Computed values

Compound & Space group & Case & Theory & Remark & Result \\
\hline
structurally rearranged, initially clean (001) face of monoclinic HfO2 that has adsorbed 11.4 HBr molecules per square nanometer & - & lateral cell area of 1.05 nm² & rev-vdW-DF2//r2SCAN+rVV10 & a rebuilt layer, which a real surface needn't reach & shift of the vacuum level from the unmodified surface (against the potential deep in the slab) 0.28 eV \\
α-Al2O3 & R-3c & C on Al's site next to a vacancy of O, net spin 0 μB at charge +3 and 1 μB at charge +2, in a metastable form at charge +3 & DD-r2SCAN & one charge is never the lowest (negative U); such values missed their lab check & vertical emission energy if radiative (electron capture at charge +3) 3.35 eV; vertical photoionization energy (electron release from charge +2) 8.46 eV; vertical emission energy if radiative (hole capture at charge +2) 1.69 eV; vertical photoionization energy (hole release from charge +3) 6.80 eV \\
β-Ga2O3 & C2/m & N on O's site next to S on O's site, charge 0, spin 1/2, on the O site with 3 Ga at a mean 1.91 Å and the O site with 3 Ga at a mean 1.87 Å, about C1 symmetry & PBEsol on HSE06 geometries & this charge is never the stable one & net spin on all the Ga atoms 0.00 electrons; net spin on all the N atoms 0.77 electrons; net spin on all the O atoms 0.20 electrons; net spin on all the S atoms 0.04 electrons \\
In-site As near the HfO2/InAs(001) interface with indium-terminated InAs & - & InAs side of interface 2 between the lower cation-terminated InAs(001) surface and HfO2, depth 0.9 Å, site bonded to 2 As and 2 O & DFT (r2SCAN) & one site in one model; the same calculation in HSE06 missed its lab check & effective correlation energy U (charge +1) -0.34 eV \\
Si(111) surface with each topmost Si atom bonded to one H atom & - & etch step (*Si)3Si(OCH3) + HCl(g) → (*Si)2SiCl(OCH3) + *SiH (HCl breaking the Si-Si back bond), periodic slab with a lateral area of 1.15 nm² & HSE06-D3(BJ)//r2SCAN+rVV10 with a CCSD(T) cluster correction & not checked against measurements & adsorption energy before reaction (negative if bound) -0.29 eV; reaction energy (from the separated reactants to the product) -0.06 eV \\
a Si vacancy near the interface of Si4O5N2 on Si(001) & - & 3.3 Å into the Si from interface 2, at a site bonded to 4 Si & TASK & one site in one model; one charge is only metastable; includes a wider rearrangement of the stack; the carrier is trapped on other atoms nearby; its rebonding leaves an atom further out short of a bond; not converged with the cell's size; the same calculation in HSE06 missed its lab check & transition level above valence band of Si (+2/+1) -0.46 eV \\
amorphous 5:1:6 indium-gallium-zinc oxide & - & O atom (bonded to 2 In and 1 Zn; 3.09 Å from the defect) at an O vacancy (charge 0; the missing O was bonded to 2 In and 1 Ga; nearest metals In at 1.6 Å, Ga at 1.7 Å, In at 2.4 Å, Zn at 3.3 Å and In at 3.6 Å) & HSE06 on r2SCAN geometries & such values missed their lab check; a learned potential made the glass; it may ionize in a larger cell & quadrupole coupling C_Q of ¹⁷O 6.59 MHz \\
gaseous CHF2 & - & name: difluoromethyl radical & binary-encounter-Bethe (BEB) theory on G0W0 levels//ωB97X-D3(BJ) & not checked against measurements & total electron-impact ionization cross section at 12 eV 0.0780 Å²; total electron-impact ionization cross section at 15 eV 0.201 Å²; total electron-impact ionization cross section at 20 eV 0.692 Å²; total electron-impact ionization cross section at 30 eV 2.05 Å²; total electron-impact ionization cross section at 50 eV 3.55 Å²; total electron-impact ionization cross section at 70 eV 4.18 Å² \\
the aqueous cleavage of the Zr-O bond of Zr(OH)3-OZr(OH)3 (a cluster model of ZrO2) by OH⁻ & - & no further explicit waters, etchant at 1 mol/L, hydrolysis & ωB97M-V/SMD//B3LYP-D4 & this method missed its lab check; includes the metal's uptake of water; the metal may hold too few waters; with so few waters the separated reactants lie too high, so the etchant seems too reactive; forms with a further bridge, which can be much lower, were left out & electronic energy of the reactant complex relative to the separated reactants -132.1 kJ/mol; electronic energy of the transition state relative to the separated reactants (Zr-O breaks) -61.2 kJ/mol; electronic energy of the product complex relative to the separated reactants -61.4 kJ/mol \\
Al7BN8 & Cm & Co_i, atomically ordered alloy & r2SCAN with HSE06 band edges & a lower state may be missing; less sure for a partly filled d or f shell; the host's gap may be too narrow & transition level above valence band (+1/0) 2.59 eV; transition level below conduction band (+1/0) 2.50 eV; transition level above valence band (0/-1) 4.20 eV; transition level below conduction band (0/-1) 0.89 eV \\
the reaction Cu(hfac)(cod)(g) + 1/2 SiH(CH3)3(g) → Cu(s) + 1/2 Si(CH3)3(OC(CF3)(CHC(CF3)(O)))(g) + 1/2 Hhfac(g) + cod(g) & - & Hhfac: hexafluoroacetylacetone (enol), cod: 1,5-cyclooctadiene, hfac: hexafluoroacetylacetonate & optB88-vdW//rev-vdW-DF2 & this method missed its lab check, putting depositions too far uphill & electronic reaction energy -0.22 eV; reaction free energy with each gas at 1 bar (200 °C) -0.68 eV; reaction free energy with each gas at 1 bar (300 °C) -0.77 eV; reaction free energy with each gas at 1 bar (400 °C) -0.87 eV \\
amorphous SiO2 with a surface OH density of 4.1 nm⁻² & - & band of the umbrella of CH3 bonded to Si (2 modes per cell) at the reacting site after the step O-H* + SiMe3(OEt) → O-SiMe2(OEt)* + CH4, lateral cell size 1.5 nm² & DFT-PBEsol & not checked against measurements; one small patch, and a learned potential made the glass; the product may have lower forms & infrared intensity (per cell, field normal to the surface) 37 km/mol \\